Relaxed structures from a DFT study of Si2H6 adsorbed on Si-terminated CoSi2(111) precovered with 3.4 acac per nm²

They can include metastable forms and reference structures, such as a clean host or a free molecule. Learned potentials proposed many of the starting structures, and made any amorphous part.

A slab (C25Co48H41O10Si98), relaxed in rev-vdW-DF2 with the first 72 atoms held:
222
Lattice="13.1029 0 0 -6.5515 11.3475 0 0 0 32.5" pbc="T T F"
Si 4.368 0 6
Si 10.919 0 6
Si 1.092 1.891 6
Si 7.643 1.891 6
Si -2.184 3.783 6
Si 4.368 3.783 6
Si 1.092 5.674 6
Si 7.643 5.674 6
Si -2.184 7.565 6
Si 4.368 7.565 6
Si -5.46 9.456 6
Si 1.092 9.456 6
Co 2.184 0 6.772
Co 8.735 0 6.772
Co -1.092 1.891 6.772
Co 5.46 1.891 6.772
Co 2.184 3.783 6.772
Co 8.735 3.783 6.772
Co -1.092 5.674 6.772
Co 5.459 5.674 6.772
Co -4.368 7.565 6.772
Co 2.184 7.565 6.772
Co -1.092 9.456 6.772
Co 5.459 9.456 6.772
Si 0 0 7.544
Si 6.551 0 7.544
Si 3.276 1.891 7.544
Si 9.827 1.891 7.544
Si 0 3.783 7.544
Si 6.551 3.783 7.544
Si -3.276 5.674 7.544
Si 3.276 5.674 7.544
Si 0 7.565 7.544
Si 6.551 7.565 7.544
Si -3.276 9.456 7.544
Si 3.276 9.456 7.544
Si 2.184 0 9.088
Si 8.735 0 9.088
Si -1.092 1.891 9.088
Si 5.46 1.891 9.088
Si 2.184 3.783 9.088
Si 8.735 3.783 9.088
Si -1.092 5.674 9.088
Si 5.459 5.674 9.088
Si -4.368 7.565 9.088
Si 2.184 7.565 9.088
Si -1.092 9.456 9.088
Si 5.459 9.456 9.088
Co 0 0 9.861
Co 6.551 0 9.861
Co 3.276 1.891 9.861
Co 9.827 1.891 9.861
Co 0 3.783 9.861
Co 6.551 3.783 9.861
Co -3.276 5.674 9.861
Co 3.276 5.674 9.861
Co 0 7.565 9.861
Co 6.551 7.565 9.861
Co -3.276 9.456 9.861
Co 3.276 9.456 9.861
Si 4.368 0 10.633
Si 10.919 0 10.633
Si 1.092 1.891 10.633
Si 7.643 1.891 10.633
Si -2.184 3.783 10.633
Si 4.368 3.783 10.633
Si 1.092 5.674 10.633
Si 7.643 5.674 10.633
Si -2.184 7.565 10.633
Si 4.368 7.565 10.633
Si -5.46 9.456 10.633
Si 1.092 9.456 10.633
Si 13.088 0.001 12.172
Si 3.276 1.894 12.163
Si 9.834 1.889 12.178
Si -0.001 3.781 12.182
Si 6.55 3.783 12.173
Si -3.276 5.675 12.18
Si 3.278 5.676 12.179
Si 0.013 7.566 12.183
Si 6.534 7.567 12.173
Si -3.274 9.445 12.164
Si 3.277 9.46 12.179
Si 0.019 11.332 12.17
Co 7.654 1.888 12.943
Co 7.633 5.674 12.931
Co -2.172 7.57 12.934
Co 4.356 7.569 12.947
Co 1.104 9.445 12.95
Co -2.169 11.333 12.944
Co 10.925 0.004 12.964
Co 1.089 1.89 12.985
Co -2.183 3.791 12.951
Co 4.37 3.777 12.97
Co 1.094 5.679 12.953
Co 7.63 9.45 12.964
Si -4.359 11.337 13.547
Si 5.467 1.877 13.596
Si 2.184 3.79 13.645
Si -4.362 7.565 13.627
Si 11.999 1.898 13.692
Si 8.729 3.779 13.661
Si -1.084 5.673 13.678
Si 5.452 5.682 13.681
Si 2.187 7.56 13.725
Si -1.079 9.458 13.694
Si 5.441 9.453 13.685
Si 2.182 11.345 13.682
Si 7.627 5.722 15.248
Si -2.144 7.571 15.243
Si 10.878 0.017 15.306
Si 7.629 1.922 15.287
Si 4.375 3.849 15.33
Si 10.888 3.804 15.285
Si 1.093 5.668 15.292
Si 4.343 7.577 15.282
Si 1.115 9.435 15.277
Si 7.58 9.425 15.324
Si -2.171 11.319 15.284
Si 1.028 1.92 15.35
Co -4.407 11.339 15.747
Co 5.429 1.896 15.817
Co 2.196 3.768 15.899
Co 8.697 3.835 15.937
Co -4.332 7.589 15.887
Co 8.697 0.024 15.955
Co 11.96 1.922 15.98
Co -1.095 5.683 15.967
Co 5.454 5.721 15.967
Co 2.19 7.527 16.033
Co -1.061 9.466 15.997
Co 5.396 9.46 15.963
Si 3.269 1.857 16.59
Si -3.292 5.706 16.606
Si -3.262 9.468 16.601
Si 9.729 1.944 16.72
Si -0.007 3.817 16.71
Si 6.532 3.819 16.656
Si 6.622 7.543 16.717
Si 0.006 7.58 16.681
Si 6.557 11.328 16.657
Si 6.554 0.029 16.751
Si 3.266 5.646 16.822
Si 3.16 9.489 16.785
H 11.06 0.311 18.012
H 4.648 7.962 18.048
O 3.231 1.275 18.212
O -3.554 9.901 18.243
O 6.285 3.162 18.261
O 6.36 0.381 18.442
O 0.562 4.026 18.398
O -6.196 11.314 18.445
O 9.515 2.134 18.542
O 6.99 7.562 18.497
O 3.315 5.319 18.568
O 2.932 9.558 18.627
H -1.488 5.877 18.71
C 11.353 0.794 18.945
C 4.907 8.424 19.003
C 12.664 0.544 19.321
H 8.27 4.704 19.276
C 0.326 4.969 19.296
C 10.418 1.727 19.398
C 6.846 3.15 19.445
C 6.215 8.159 19.382
C -3.048 9.989 19.446
C 3.428 1.144 19.493
H -1.625 8.426 19.475
C 3.875 9.235 19.48
H -1.713 4.393 19.621
C -1.093 5.298 19.579
C 6.716 0.655 19.671
C 2.75 5.58 19.724
H 6.67 5.254 19.768
H -3.274 7.898 19.832
H 4.264 3.058 19.857
C 7.402 4.445 19.922
C 1.372 5.595 19.98
C -2.549 8.707 20.023
H 0.995 10.076 20.018
C -2.966 11.227 20.088
C 6.934 1.95 20.158
H 2.533 2.957 20.174
C 3.484 2.406 20.28
H -1.213 5.896 20.493
H 4.518 6.511 20.519
H 7.538 9.397 20.506
C 0.365 10.807 20.549
C 0.203 0.955 20.606
H 0.451 2.031 20.563
H 1.144 0.406 20.738
C 6.911 8.5 20.659
H -0.602 10.319 20.739
C 10.36 2.326 20.77
H 9.677 3.182 20.78
C 3.71 5.842 20.848
H 1.078 6.108 20.9
H 7.591 7.676 20.924
C 3.701 9.735 20.879
H 3.116 10.661 20.876
H 7.718 4.412 20.973
H 11.352 2.654 21.111
H -2.324 8.777 21.096
H -2.695 11.223 21.145
H 7.285 2.02 21.189
H 4.182 4.896 21.168
H 3.695 2.224 21.342
H 4.665 9.921 21.368
H -0.455 0.788 21.47
H 9.999 1.581 21.5
H 6.222 8.678 21.492
H 3.156 8.984 21.48
H 0.818 11.074 21.514
H 3.199 6.271 21.722
H 1.08 3.814 22.334
H 2.12 0.336 23.205
H -0.571 2.725 23.742
Si 0.836 3.229 23.685
H 3.742 1.949 24.003
Si 2.33 1.48 24.141
H 0.989 4.304 24.712
H 2.131 0.989 25.538

A slab (C25Co48H41O10Si98), relaxed in rev-vdW-DF2 with the first 72 atoms held:
222
Lattice="13.1029 0 0 -6.5515 11.3475 0 0 0 32.5" pbc="T T F"
Si 4.368 0 6
Si 10.919 0 6
Si 1.092 1.891 6
Si 7.643 1.891 6
Si -2.184 3.783 6
Si 4.368 3.783 6
Si 1.092 5.674 6
Si 7.643 5.674 6
Si -2.184 7.565 6
Si 4.368 7.565 6
Si -5.46 9.456 6
Si 1.092 9.456 6
Co 2.184 0 6.772
Co 8.735 0 6.772
Co -1.092 1.891 6.772
Co 5.46 1.891 6.772
Co 2.184 3.783 6.772
Co 8.735 3.783 6.772
Co -1.092 5.674 6.772
Co 5.459 5.674 6.772
Co -4.368 7.565 6.772
Co 2.184 7.565 6.772
Co -1.092 9.456 6.772
Co 5.459 9.456 6.772
Si 0 0 7.544
Si 6.551 0 7.544
Si 3.276 1.891 7.544
Si 9.827 1.891 7.544
Si 0 3.783 7.544
Si 6.551 3.783 7.544
Si -3.276 5.674 7.544
Si 3.276 5.674 7.544
Si 0 7.565 7.544
Si 6.551 7.565 7.544
Si -3.276 9.456 7.544
Si 3.276 9.456 7.544
Si 2.184 0 9.088
Si 8.735 0 9.088
Si -1.092 1.891 9.088
Si 5.46 1.891 9.088
Si 2.184 3.783 9.088
Si 8.735 3.783 9.088
Si -1.092 5.674 9.088
Si 5.459 5.674 9.088
Si -4.368 7.565 9.088
Si 2.184 7.565 9.088
Si -1.092 9.456 9.088
Si 5.459 9.456 9.088
Co 0 0 9.861
Co 6.551 0 9.861
Co 3.276 1.891 9.861
Co 9.827 1.891 9.861
Co 0 3.783 9.861
Co 6.551 3.783 9.861
Co -3.276 5.674 9.861
Co 3.276 5.674 9.861
Co 0 7.565 9.861
Co 6.551 7.565 9.861
Co -3.276 9.456 9.861
Co 3.276 9.456 9.861
Si 4.368 0 10.633
Si 10.919 0 10.633
Si 1.092 1.891 10.633
Si 7.643 1.891 10.633
Si -2.184 3.783 10.633
Si 4.368 3.783 10.633
Si 1.092 5.674 10.633
Si 7.643 5.674 10.633
Si -2.184 7.565 10.633
Si 4.368 7.565 10.633
Si -5.46 9.456 10.633
Si 1.092 9.456 10.633
Si 3.274 1.888 12.133
Si 9.852 1.869 12.148
Si 0.011 3.755 12.144
Si 6.556 3.762 12.133
Si -3.257 5.65 12.135
Si 3.274 5.644 12.135
Si 6.549 7.547 12.124
Si 0.01 7.552 12.141
Si -3.263 9.44 12.129
Si 3.284 9.445 12.139
Si 0.019 11.33 12.147
Si 6.55 11.339 12.137
Co 1.102 1.875 13.043
Co 7.671 1.866 12.998
Co -2.163 3.749 13.026
Co 4.371 3.745 13.025
Co 1.101 5.644 13.024
Co 7.663 5.636 12.989
Co -2.158 7.545 13.013
Co 4.375 7.533 13.009
Co 1.102 9.437 13.033
Co 7.652 9.426 13
Co -2.166 11.329 12.983
Co 4.386 11.324 13.05
Si 5.481 1.888 13.525
Si 8.748 3.775 13.542
Si -1.094 5.658 13.541
Si 5.462 5.651 13.497
Si 2.188 7.547 13.521
Si 8.743 7.548 13.482
Si 5.463 9.436 13.538
Si -4.358 11.338 13.491
Si 8.75 0 13.568
Si -1.085 1.886 13.6
Si 2.183 3.781 13.584
Si -1.094 9.463 13.558
Si 3.984 0.696 15.21
Si 0.668 6.341 15.246
Si 7.231 6.354 15.202
Si 3.943 8.238 15.236
Si -2.617 8.275 15.218
Si -5.854 10.188 15.21
Si 0.678 10.157 15.242
Si 10.548 0.658 15.314
Si 0.705 2.608 15.298
Si 7.285 2.579 15.253
Si 10.529 4.432 15.284
Si 3.949 4.457 15.29
Co 8.29 8.288 15.544
Co 1.804 0.74 15.573
Co 5.086 2.602 15.648
Co 5.025 6.362 15.568
Co 1.73 8.262 15.613
Co 8.341 0.682 15.719
Co 1.78 4.51 15.737
Co 8.344 4.498 15.658
Co -1.54 6.393 15.651
Co 5.068 10.117 15.674
Co -1.524 10.159 15.733
Co -1.471 2.564 15.768
Si 6.145 0.702 16.493
Si 6.151 4.534 16.523
Si -3.723 6.489 16.533
Si -0.413 8.246 16.485
Si 6.164 8.228 16.505
Si 2.886 10.097 16.526
Si -3.743 10.158 16.512
Si -0.346 0.64 16.603
Si 2.944 2.528 16.609
Si 9.441 2.506 16.628
Si -0.477 4.553 16.616
Si 2.88 6.447 16.602
H 0.997 3.169 17.78
H 9.177 4.519 17.771
O 6.361 7.445 18.073
O 0.04 0.117 18.201
O 6.198 4.495 18.236
O 2.946 9.743 18.221
O -4.096 10.012 18.166
O 3.099 6.659 18.335
O -3.665 6.78 18.306
O 3.099 2.279 18.403
O 9.446 2.291 18.439
O -0.69 4.72 18.372
H 0.455 10.928 18.683
C 1.065 3.291 18.862
C 9.343 4.551 18.86
C 1.983 9.503 19.107
C 2.239 2.705 19.325
C 9.429 3.261 19.345
C 0.078 4.156 19.304
C 9.451 5.869 19.261
C 6.008 7.372 19.317
H 4.844 9.147 19.345
C -3.98 10.463 19.397
C 0.328 0.263 19.47
C 6.159 4.845 19.489
C 2.517 7.041 19.453
C 1.149 10.662 19.513
H -1.894 10.829 19.556
H 8.33 0.207 19.652
C 1.859 8.256 19.707
H -0.994 1.87 19.846
H -2.353 9.159 19.891
C 6.068 6.14 20
C 5.556 8.616 19.998
C -5.034 11.113 20.035
H 5.293 3.013 20.123
H 6.417 9.292 20.146
C -2.662 10.205 20.051
H 11.44 0.282 20.241
H 7.041 3.047 20.219
H 2.44 5.059 20.211
C 12.36 0.892 20.292
C 6.143 3.654 20.401
H 0.554 10.45 20.412
C 2.673 6.066 20.572
C -3.463 6.427 20.631
H 1.241 8.247 20.609
C 2.698 2.556 20.74
C -0.229 4.613 20.69
H -0.144 5.712 20.75
H -2.452 6.864 20.705
H 3.304 1.644 20.829
C 9.514 2.822 20.774
H 8.918 7.243 20.799
H 9.017 1.851 20.907
H -1.272 4.367 20.943
H 3.729 6.053 20.891
H 3.331 3.402 21.05
H 5.089 8.41 20.971
H 10.561 2.69 21.088
H 5.948 6.199 21.083
H -2.676 10.434 21.126
H -4.905 11.306 21.101
H -0.45 1.023 21.344
H 1.849 2.493 21.434
H 9.05 3.558 21.444
H 0.432 4.159 21.437
H 9.521 5.667 21.412
H 2.052 6.322 21.44
H 6.086 3.923 21.464
H -0.662 8.167 21.916
Si -1.071 8.135 23.351
H -1.863 5.042 23.542
H -2.478 8.623 23.456
H 0.486 5.427 24.005
H -0.183 9.06 24.118
Si -0.895 5.961 24.212
H -1.185 5.964 25.677

A slab (C25Co48H41O10Si98), relaxed in rev-vdW-DF2 with the first 72 atoms held:
222
Lattice="13.1029 0 0 -6.5515 11.3475 0 0 0 32.5" pbc="T T F"
Si 4.368 0 6
Si 10.919 0 6
Si 1.092 1.891 6
Si 7.643 1.891 6
Si -2.184 3.783 6
Si 4.368 3.783 6
Si 1.092 5.674 6
Si 7.643 5.674 6
Si -2.184 7.565 6
Si 4.368 7.565 6
Si -5.46 9.456 6
Si 1.092 9.456 6
Co 2.184 0 6.772
Co 8.735 0 6.772
Co -1.092 1.891 6.772
Co 5.46 1.891 6.772
Co 2.184 3.783 6.772
Co 8.735 3.783 6.772
Co -1.092 5.674 6.772
Co 5.459 5.674 6.772
Co -4.368 7.565 6.772
Co 2.184 7.565 6.772
Co -1.092 9.456 6.772
Co 5.459 9.456 6.772
Si 0 0 7.544
Si 6.551 0 7.544
Si 3.276 1.891 7.544
Si 9.827 1.891 7.544
Si 0 3.783 7.544
Si 6.551 3.783 7.544
Si -3.276 5.674 7.544
Si 3.276 5.674 7.544
Si 0 7.565 7.544
Si 6.551 7.565 7.544
Si -3.276 9.456 7.544
Si 3.276 9.456 7.544
Si 2.184 0 9.088
Si 8.735 0 9.088
Si -1.092 1.891 9.088
Si 5.46 1.891 9.088
Si 2.184 3.783 9.088
Si 8.735 3.783 9.088
Si -1.092 5.674 9.088
Si 5.459 5.674 9.088
Si -4.368 7.565 9.088
Si 2.184 7.565 9.088
Si -1.092 9.456 9.088
Si 5.459 9.456 9.088
Co 0 0 9.861
Co 6.551 0 9.861
Co 3.276 1.891 9.861
Co 9.827 1.891 9.861
Co 0 3.783 9.861
Co 6.551 3.783 9.861
Co -3.276 5.674 9.861
Co 3.276 5.674 9.861
Co 0 7.565 9.861
Co 6.551 7.565 9.861
Co -3.276 9.456 9.861
Co 3.276 9.456 9.861
Si 4.368 0 10.633
Si 10.919 0 10.633
Si 1.092 1.891 10.633
Si 7.643 1.891 10.633
Si -2.184 3.783 10.633
Si 4.368 3.783 10.633
Si 1.092 5.674 10.633
Si 7.643 5.674 10.633
Si -2.184 7.565 10.633
Si 4.368 7.565 10.633
Si -5.46 9.456 10.633
Si 1.092 9.456 10.633
Si 13.089 0 12.173
Si 3.275 1.891 12.163
Si 9.835 1.889 12.178
Si -0.001 3.78 12.183
Si 6.552 3.781 12.172
Si -3.274 5.674 12.18
Si 3.278 5.675 12.178
Si 0.013 7.565 12.183
Si 6.535 7.566 12.173
Si -3.274 9.446 12.165
Si 3.278 9.461 12.178
Si 0.02 11.331 12.171
Co 7.655 1.887 12.944
Co -2.182 3.79 12.948
Co 7.635 5.671 12.932
Co -2.171 7.571 12.935
Co 4.357 7.569 12.947
Co 1.104 9.444 12.949
Co -2.168 11.332 12.945
Co 10.925 0.005 12.962
Co 1.09 1.888 12.983
Co 4.369 3.776 12.969
Co 1.094 5.677 12.953
Co 7.63 9.449 12.966
Si 5.468 1.877 13.59
Si 2.184 3.787 13.647
Si -4.361 7.564 13.625
Si -4.358 11.335 13.556
Si 12 1.898 13.698
Si 8.731 3.777 13.663
Si -1.085 5.672 13.679
Si 5.454 5.681 13.67
Si 2.187 7.558 13.719
Si -1.078 9.458 13.696
Si 5.442 9.454 13.685
Si 2.183 11.344 13.685
Si -2.141 7.572 15.245
Si 10.88 0.023 15.304
Si 1.025 1.918 15.347
Si 7.636 1.916 15.29
Si 10.893 3.8 15.282
Si 4.375 3.853 15.326
Si 1.09 5.66 15.292
Si 7.635 5.718 15.25
Si 4.342 7.582 15.282
Si 1.117 9.432 15.275
Si 7.578 9.428 15.33
Si -2.173 11.322 15.283
Co 5.432 1.902 15.808
Co -4.409 11.339 15.759
Co 2.196 3.762 15.902
Co 8.704 3.828 15.941
Co 5.46 5.726 15.95
Co -4.328 7.591 15.882
Co 8.7 0.017 15.96
Co 11.963 1.923 15.991
Co -1.095 5.678 15.969
Co 2.186 7.52 16.023
Co -1.058 9.469 16.001
Co 5.391 9.466 15.964
Si 3.272 1.86 16.586
Si 6.535 3.822 16.647
Si -3.291 5.704 16.606
Si -3.259 9.47 16.61
Si 6.554 0.03 16.747
Si 9.736 1.936 16.732
Si -0.003 3.815 16.728
Si 6.626 7.546 16.713
Si 0.004 7.578 16.678
Si 6.552 11.332 16.673
Si 3.271 5.643 16.8
Si 3.158 9.483 16.783
H 11.038 0.254 18.033
H 4.638 7.934 18.015
O 3.286 1.217 18.186
O 6.268 3.232 18.27
O -3.545 9.854 18.262
O 6.341 0.479 18.412
O 0.573 4.05 18.416
O 3.356 5.319 18.544
O 6.984 7.588 18.486
O -6.207 11.299 18.466
O 9.512 2.106 18.557
O 2.868 9.458 18.62
H -1.5 5.832 18.679
C 11.323 0.729 18.973
C 4.868 8.371 18.991
H 8.303 4.714 19.284
C 0.358 5.026 19.285
C 12.638 0.493 19.351
C 10.399 1.677 19.418
C 6.186 8.172 19.365
C 3.398 1.124 19.48
C 6.831 3.207 19.452
H -1.625 8.408 19.531
C 3.781 9.095 19.488
C -3.047 9.972 19.467
C 6.694 0.716 19.649
C -1.058 5.356 19.587
C 2.794 5.606 19.695
H -1.653 4.448 19.755
H 6.72 5.318 19.764
H 4.22 3.028 19.923
C 7.423 4.487 19.926
C 1.414 5.666 19.939
H -3.274 7.888 19.904
H 0.992 10.142 19.924
H 2.458 2.961 20.005
C -2.548 8.702 20.072
C -2.99 11.216 20.096
C 6.905 2.003 20.159
C 3.375 2.398 20.247
H 7.679 9.312 20.347
H -1.16 6.047 20.434
H 4.65 6.353 20.488
C 0.368 10.85 20.491
C 0.165 0.885 20.648
H 0.426 1.958 20.621
C 6.88 8.601 20.614
H -0.591 10.348 20.69
H 1.098 0.326 20.787
C 10.345 2.288 20.786
H 9.658 3.141 20.789
C 3.752 5.823 20.831
H 1.131 6.225 20.836
C 3.501 9.439 20.915
H 7.734 4.448 20.98
H 3.399 10.529 21.04
H 11.338 2.623 21.116
H 7.366 7.728 21.082
H -2.322 8.798 21.143
H 7.258 2.059 21.19
H 4.077 4.85 21.242
H 2.539 8.987 21.208
H -2.747 11.227 21.161
H 3.436 2.231 21.332
H 6.212 9.073 21.34
H 12.597 0.718 21.502
H 9.992 1.548 21.525
H 0.843 11.095 21.451
H 4.275 9.061 21.59
H 3.278 6.381 21.652
H 0.076 3.782 22.186
H 0.005 7.559 22.488
H -2.066 6.508 23.18
Si 0.412 4.515 23.44
H 1.897 4.641 23.546
Si -0.608 6.629 23.485
H -0.079 3.716 24.604
H -0.457 7.235 24.843

A slab (C25Co48H41O10Si98), relaxed in rev-vdW-DF2 with the first 72 atoms held:
222
Lattice="13.1029 0 0 -6.5515 11.3475 0 0 0 32.5" pbc="T T F"
Si 4.368 0 6
Si 10.919 0 6
Si 1.092 1.891 6
Si 7.643 1.891 6
Si -2.184 3.783 6
Si 4.368 3.783 6
Si 1.092 5.674 6
Si 7.643 5.674 6
Si -2.184 7.565 6
Si 4.368 7.565 6
Si -5.46 9.456 6
Si 1.092 9.456 6
Co 2.184 0 6.772
Co 8.735 0 6.772
Co -1.092 1.891 6.772
Co 5.46 1.891 6.772
Co 2.184 3.783 6.772
Co 8.735 3.783 6.772
Co -1.092 5.674 6.772
Co 5.459 5.674 6.772
Co -4.368 7.565 6.772
Co 2.184 7.565 6.772
Co -1.092 9.456 6.772
Co 5.459 9.456 6.772
Si 0 0 7.544
Si 6.551 0 7.544
Si 3.276 1.891 7.544
Si 9.827 1.891 7.544
Si 0 3.783 7.544
Si 6.551 3.783 7.544
Si -3.276 5.674 7.544
Si 3.276 5.674 7.544
Si 0 7.565 7.544
Si 6.551 7.565 7.544
Si -3.276 9.456 7.544
Si 3.276 9.456 7.544
Si 2.184 0 9.088
Si 8.735 0 9.088
Si -1.092 1.891 9.088
Si 5.46 1.891 9.088
Si 2.184 3.783 9.088
Si 8.735 3.783 9.088
Si -1.092 5.674 9.088
Si 5.459 5.674 9.088
Si -4.368 7.565 9.088
Si 2.184 7.565 9.088
Si -1.092 9.456 9.088
Si 5.459 9.456 9.088
Co 0 0 9.861
Co 6.551 0 9.861
Co 3.276 1.891 9.861
Co 9.827 1.891 9.861
Co 0 3.783 9.861
Co 6.551 3.783 9.861
Co -3.276 5.674 9.861
Co 3.276 5.674 9.861
Co 0 7.565 9.861
Co 6.551 7.565 9.861
Co -3.276 9.456 9.861
Co 3.276 9.456 9.861
Si 4.368 0 10.633
Si 10.919 0 10.633
Si 1.092 1.891 10.633
Si 7.643 1.891 10.633
Si -2.184 3.783 10.633
Si 4.368 3.783 10.633
Si 1.092 5.674 10.633
Si 7.643 5.674 10.633
Si -2.184 7.565 10.633
Si 4.368 7.565 10.633
Si -5.46 9.456 10.633
Si 1.092 9.456 10.633
Si 3.293 9.431 12.141
Si 6.532 0.034 12.184
Si 3.324 1.836 12.186
Si 9.795 1.915 12.175
Si 6.576 3.728 12.188
Si -0.04 3.787 12.175
Si 9.837 5.581 12.18
Si 3.264 5.675 12.167
Si 0.016 7.497 12.155
Si 6.563 7.601 12.178
Si -3.286 9.491 12.163
Si -6.499 11.291 12.171
Co 1.126 1.868 12.896
Co 4.385 3.77 12.889
Co 7.631 5.645 12.891
Co -2.184 7.516 12.853
Co 4.39 7.568 12.95
Co 1.111 9.411 12.904
Co 4.389 11.314 12.881
Co 1.063 5.622 13.08
Co 7.65 1.884 13.167
Co 10.887 3.749 13.174
Co -5.406 9.469 13.157
Co -2.182 11.332 13.16
Si -1.052 1.832 13.483
Si 8.762 7.499 13.494
Si -1.07 9.389 13.468
Si 2.213 11.295 13.521
Si 2.208 3.739 13.564
Si 5.455 5.673 13.639
Si 2.199 7.549 13.582
Si 5.449 9.48 13.682
Si 5.424 1.956 13.804
Si 8.66 3.858 13.849
Si -1.139 5.721 13.763
Si 2.151 0.09 13.858
Si -2.318 7.835 15.144
Si 10.76 0.244 15.201
Si 0.945 2.101 15.22
Si 4.209 4.021 15.16
Si 7.503 5.918 15.194
Si 0.914 9.745 15.227
Si 4.247 7.796 15.272
Si 0.855 5.982 15.417
Si 4.119 0.366 15.468
Si 7.423 2.261 15.496
Si 10.654 4.167 15.456
Si -5.636 9.873 15.458
Co 11.788 2.251 15.638
Co -1.312 9.808 15.629
Co 8.561 0.323 15.715
Co -4.561 7.938 15.662
Co 1.978 4.079 15.794
Co 2.015 7.849 15.78
Co 5.361 5.858 15.957
Co 5.287 9.751 15.95
Co 5.264 2.231 16.142
Co -1.298 6.033 16.084
Co 8.528 4.148 16.216
Co 1.971 0.339 16.36
Si 6.414 7.798 16.548
Si 6.402 0.243 16.631
Si 9.709 2.159 16.626
Si 3.082 2.313 16.648
Si 3.183 5.982 16.609
Si -3.483 6.174 16.583
Si -0.197 7.998 16.634
Si 3.068 9.708 16.572
Si 12.772 0.477 16.68
Si -0.24 4.017 16.691
Si -3.374 9.693 16.671
Si 5.832 4.093 17.28
H 1.711 4.672 17.925
H 8.932 0.176 18.107
O 7.466 4.147 18.127
O -0.125 0.71 18.328
O 0.042 8.53 18.293
O -3.313 9.253 18.331
O 3.233 9.319 18.332
O 0.11 11.288 18.314
C 1.308 0.305 18.393
O 9.976 2.322 18.411
O 3.229 6.415 18.353
O -0.445 3.891 18.5
O 4.929 4.055 18.836
H 1.933 2.343 18.932
C 1.489 5.044 18.944
C 9.565 0.14 19.001
H 9.487 5.699 19.017
C -4.438 9.316 19.107
C -5.293 10.349 19.1
H -1.86 6.955 19.223
C 2 1.311 19.313
C 10.091 1.377 19.317
C 2.341 6.078 19.265
H 8.129 7.265 19.258
C 3.481 10.211 19.262
H 3.06 1.044 19.429
C 0.331 4.442 19.41
C 7.697 4.609 19.354
C -0.639 8.659 19.403
H 9.744 4.045 19.464
C -0.458 11.146 19.483
H 5.212 1.71 19.552
C 9.105 4.906 19.692
H 6.947 10.252 19.764
C 8.395 8.099 19.927
C 5.346 4.381 20.029
C -1.189 7.409 19.979
C -0.807 9.906 20.015
H -0.377 6.686 20.128
H 4.878 8.843 20.093
C 5.844 1.078 20.202
H 1.982 7.952 20.196
H 1.526 1.283 20.319
H 6.794 1.627 20.332
H 11.933 1.679 20.272
C 6.669 4.753 20.281
C 4.337 9.75 20.396
C 10.864 1.722 20.539
C 2.338 6.948 20.478
H -3.832 7.795 20.517
H 7.551 8.272 20.609
H 3.332 4.257 20.747
H 9.208 5.228 20.737
H 5.058 10.527 20.679
C -0.077 4.272 20.837
H 3.368 7.06 20.847
H 10.63 2.743 20.865
H -1.724 7.572 20.922
H -1.144 4.502 20.977
H -1.308 9.913 20.984
H 0.082 3.224 21.141
C 4.356 4.218 21.139
H 5.36 0.93 21.177
H 6.938 5.069 21.289
H 1.708 6.553 21.283
H 3.724 9.523 21.284
H 10.659 1.026 21.361
H 0.523 4.906 21.5
H 4.495 3.233 21.616
H 1.567 10.979 21.759
H 4.499 4.98 21.919
H 8.681 3.132 22.596
Si 8.242 0.018 23.194
H 6.4 2.632 23.244
Si 7.833 2.306 23.508
H 3.073 11.039 23.663
H 0.722 10.562 24.001
H 8.146 2.689 24.918
